Within DFT (LDA), a neutral Te monovacancy (site 2 of 2) in Y8GaSb3Te4 (R-3m) (32-atom host supercell, chemical potentials taken from the elemental phases) (remark: doubtful: it includes the strain energy of another functional's geometry) is found to have a defect formation energy of 4.41 eV.
A neutral Se interstitial in Ga8Te3SeS4 (P1) (32-atom host supercell, chemical potentials taken from the elemental phases) was studied in HSE06+D3(BJ) (remark: doubtful: it includes the strain energy of another functional's geometry), where its defect formation energy equals 1.24 eV.
Within PET-OMAD-S (machine-learned potential), a neutral P monovacancy (site 6 of 6) in Ga2B5P6Sb (R3m) (42-atom host supercell, chemical potentials taken from the elemental phases) is found to have a defect formation energy of 1.02 eV.
A neutral As monovacancy (site 4 of 4) in MgPd4As2 (P1) (28-atom host supercell, chemical potentials taken from the elemental phases) was studied in DFT-PBEsol, where its defect formation energy equals 1.13 eV.
Within DFT-PBEsol, a neutral Pd interstitial in Sr3Pd4Sb4 (Immm) (33-atom host supercell, chemical potentials taken from the elemental phases) is found to have a defect formation energy of 0.01 eV.
A neutral Li interstitial in LaHCl2 (P6_3/mmc) (32-atom host supercell, chemical potentials taken from the elemental phases) was studied in HSE06+D3(BJ) (remark: doubtful: it includes the strain energy of another functional's geometry), where its defect formation energy equals 0.77 eV.
Within optB86b-vdW, a neutral Cd monovacancy (site 2 of 3) in PbCd5Se6 (R3) (24-atom host supercell, chemical potentials taken from the elemental phases) (remark: doubtful: it includes the strain energy of another functional's geometry) is found to have a defect formation energy of 2.02 eV.
Within DFT-r2SCAN, a neutral In antisite on the Al site in In2AlBSb4 (P1) (32-atom host supercell, chemical potentials taken from the elemental phases) is found to have a defect formation energy of -0.07 eV.
Within DFT-r2SCAN, a neutral Zr vacancy (site 1 of 2) in HfZr3O8 (C222) (36-atom cell, from the pure elements) is found to have a defect formation energy of 18.51 eV.
Within MS0, a neutral Ce monovacancy in CeNi2P2 (I4/mmm) (25-atom host supercell, chemical potentials taken from the elemental phases) (remark: doubtful: it includes the strain energy of another functional's geometry) is found to have a defect formation energy of 3.91 eV.
Within DFT-HSE06, a neutral O vacancy (site 1 of 5) in Sc2Zn2O5 (R3m) (36-atom cell, from the pure elements) (remark: doubtful: it includes the strain energy of another functional's geometry) is found to have a defect formation energy of 6.10 eV.
Within DFT-HSE06, a neutral Al interstitial in In2Al4P5Sb (P3m1) (36-atom cell, from the pure elements) (remark: doubtful: it includes the strain energy of another functional's geometry) is found to have a defect formation energy of 3.19 eV.
A neutral Ge-on-S antisite (site 1 of 2) in Ge4S2SeTe (R3m) (32-atom cell, from the pure elements) was studied in DFT-r2SCAN, where its defect formation energy equals 1.70 eV.
Within DFT-r2SCAN, a neutral C monovacancy in HfWRuC (P-6m2) (32-atom host supercell, chemical potentials taken from the elemental phases) is found to have a defect formation energy of 2.04 eV.
Within PET-OMat-S (machine-learned potential), a neutral Sb interstitial in CsKSb3 (Fmmm) (30-atom host supercell, chemical potentials taken from the elemental phases) is found to have a defect formation energy of 0.69 eV.
Within DFT-r2SCAN, a neutral vanadium monovacancy in MgV2Cl6 (C2/m) (27-atom host supercell, chemical potentials taken from the elemental phases) (remark: not the ground state; doubtful: it includes the strain energy of another functional's geometry) is found to have a defect formation energy of 2.26 eV.
A neutral Ta monovacancy (14-fold site) in Ta3Ni2 (I4/mmm) (supercell of 25 atoms, under tantalum-rich conditions) was studied in DFT-r2SCAN, where its defect formation energy equals 3.24 eV.
Within SevenNet-l3i5 (machine-learned potential), a neutral Pd vacancy in K2PdF3Cl (Amm2) (28-atom cell, from the pure elements) is found to have a defect formation energy of 2.18 eV.
A neutral Al vacancy (site 2 of 2) in UNi2Al3 (Cmmm) (36-atom cell, from the pure elements) was studied in rVV10 (remark: doubtful: it includes the strain energy of another functional's geometry), where its defect formation energy equals 2.17 eV.
Within DFT-r2SCAN, a neutral Al antisite on the As site (site 2 of 2) in Al2AsSb (Pmm2) (48-atom host supercell, chemical potentials taken from the elemental phases) (remark: doubtful) is found to have a defect formation energy of 3.66 eV.
Within DFT-PBEsol, a neutral N vacancy (site 4 of 4) in YSc4GaN6 (P2/m) (24-atom cell, from the pure elements) is found to have a defect formation energy of 3.86 eV.
Within r²SCAN+rVV10, a neutral Cu interstitial in chromium pentafluoride (C2/c) (supercell of 36 atoms, under chromium-rich conditions) (remark: doubtful) is found to have a defect formation energy of -4.18 eV.
A neutral Ga vacancy (4-fold site) in Ca3Ga4Al2 (C2/m) (27-atom cell, from the pure elements) was studied in DFT-PBEsol, where its defect formation energy equals 1.53 eV.
A neutral Au antisite on the Zn site (5-fold site) in Ba2Au4Zn3Ga (P-4m2) (30-atom host supercell, chemical potentials taken from the elemental phases) was studied in rev-vdW-DF2 (remark: doubtful: it includes the strain energy of another functional's geometry), where its defect formation energy equals 0.07 eV.
A neutral Cu antisite on the Au site (11-fold site) in Au7CuAl2 (I4/mmm) (30-atom host supercell, chemical potentials taken from the elemental phases) was studied in MACE-MPA-0 (machine-learned potential), where its defect formation energy equals 0.35 eV.
A neutral Sc interstitial in ScCu6O8 (Fm-3m) (30-atom host supercell, chemical potentials taken from the elemental phases) was studied in DFT-HSE06 (remark: doubtful: it includes the strain energy of another functional's geometry), where its defect formation energy equals -4.07 eV.
A neutral Ir monovacancy (site 6 of 8) in TaVIr2Ge2 (Pm) (48-atom host supercell, chemical potentials taken from the elemental phases) was studied in r²SCAN+D3(BJ)-ATM (remark: doubtful: it includes the strain energy of another functional's geometry), where its defect formation energy equals 3.83 eV.
Within DFT-r2SCAN, a neutral Ti monovacancy (site 1 of 2) in ZrTi4Fe5 (P4/mmm) (40-atom host supercell, chemical potentials taken from the elemental phases) is found to have a defect formation energy of 4.64 eV.
A neutral Pd vacancy (4-fold site) in La2Pd3AgGe4 (P-4m2) (30-atom cell, from the pure elements) was studied in DFT-HSE06 (remark: doubtful: it includes the strain energy of another functional's geometry), where its defect formation energy equals 2.18 eV.
A neutral F monovacancy in Rb2OsF6 (Fm-3m) (36-atom host supercell, chemical potentials taken from the elemental phases) was studied in r²SCAN+D3(BJ)-ATM (remark: doubtful: it includes the strain energy of another functional's geometry), where its defect formation energy equals 4.21 eV.
A neutral C interstitial in Zr2TiMoC4 (R3m) (32-atom host supercell, chemical potentials taken from the elemental phases) was studied in TPSS (remark: doubtful: it includes the strain energy of another functional's geometry), where its defect formation energy equals 3.33 eV.
A neutral P vacancy in Nb4B2SnP (P-6m2) (32-atom cell, from the pure elements) was studied in SOGGA (remark: doubtful: it includes the strain energy of another functional's geometry), where its defect formation energy equals 4.12 eV.